First-principles data

Calculations on a lead-for-indium substitution (site 5 of 5) in Ga₂In₅P₄As₃ (space group Cm) (1 out of 10) with HSE06 yield a computed max. energy gap near EF of 0.516 eV and a computed HOMO-LUMO energy gap ΔEHL of 0.000 eV.
With MS2, we obtain for Ca2La2InSnGe4 (space group P2/m) (remark: doubtful: it includes the strain energy of another functional's geometry) a heat of formation of -0.73 eV atom⁻¹.